{"compound": "Fe7Ir", "space_group": "I4/mmm", "method": "MS0", "calculated E_g [eV]": 0.00}
{"compound": "BeCd2S2Se", "space_group": "Imm2", "method": "r²SCAN", "V/N [Å^3/atom]": 22.3}
{"compound": "Au2SiSe3", "space_group": "Cc", "method": "PET-OMat-S+D3(BJ) (machine-learned potential)", "remark": "without LO-TO splitting", "highest-frequency Γ mode without LO–TO splitting [cm-1]": 442}
{"compound": "PbS4Sr3", "space_group": "P4/mmm", "system": "fixed Sr3CaS4 cell", "method": "PBEsol", "hole effective mass (harmonic mean over directions) [m_e]": 0.202, "shear modulus (VRH average) [GPa]": 34.14, "polycrystalline Young's modulus (Hill) [GPa]": 86.57, "elastic constant C11 [GPa]": 106.6, "elastic constant C12 [GPa]": 57.82}
{"compound": "As3GeNb2", "space_group": "P-4m2", "method": "SG4", "density of electronic states g(E) within roughly 0.2 eV on either side of the Fermi level [states/eV per atom]": 0.280}
{"compound": "BrCl5In2V", "space_group": "I4mm", "method": "PBEsol", "E_f [eV per atom]": -1.03}
{"compound": "TaW4Ru4", "space_group": "I4/mmm", "method": "SevenNet-0 (machine-learned potential)", "V/N [Å^3/atom]": 15.4}
{"compound": "Ba2O8Si3", "space_group": "P2_1", "system": "-1.5% (001) biaxial strain", "method": "r²SCAN", "energy relative to the unstrained structure [meV/atom]": 2.428, "direction-averaged in-plane stress σ_ip (positive for tension) [GPa]": -1.708}
{"compound": "Al2CoCuNi", "space_group": "P3m1", "system": "P = 6 GPa", "method": "r²SCAN", "density of electronic states g(E) within roughly 0.2 eV on either side of the Fermi level [states/eV per atom]": 0.520}
{"compound": "NiO6Sr2Te", "space_group": "Immm", "system": "uud state", "method": "HSE06", "magnetic moment [Bohr magnetons per atom]": 0.07}
{"compound": "Mn5Pt", "space_group": "P-62m", "method": "OFR2", "density of electronic states g(E) within roughly 0.2 eV on either side of the Fermi level [states/eV per atom]": 1.234}
{"compound": "CoNiSi4", "space_group": "Pmmn", "system": "+1.5% biaxial strain in the (100) plane", "method": "GFN1-xTB (tight binding)", "remark": "doubtful: it relaxed to a cell whose proportions differ from the given one's by over 8%", "energy relative to the unstrained structure [meV/atom]": 3.378, "direction-averaged in-plane stress σ_ip (positive for tension) [GPa]": 2.067}
{"compound": "BaBiKTe3", "space_group": "P2_1/m", "system": "fixed BaAgBiTe3 cell", "method": "r²SCAN", "effective mass of electrons [m_e]": 0.15}
{"compound": "Cu2Se3Si", "space_group": "Cm", "method": "PBEsol", "remark": "doubtful: it relaxed to a cell whose proportions differ from the given one's by over 8%", "density of electronic states g(E) within roughly 0.4 eV on either side of the Fermi level [states/eV per atom]": 0.154}
{"compound": "Fe3Ir3Pd", "space_group": "Cmcm", "method": "r²SCAN", "d_max from Pd to its first coordination shell [Å]": 2.748}
{"compound": "Co3Cu3Fe2", "space_group": "P-4m2", "method": "EAM (force field)", "remark": "without LO-TO splitting", "highest-frequency Γ mode without LO–TO splitting [cm-1]": 293}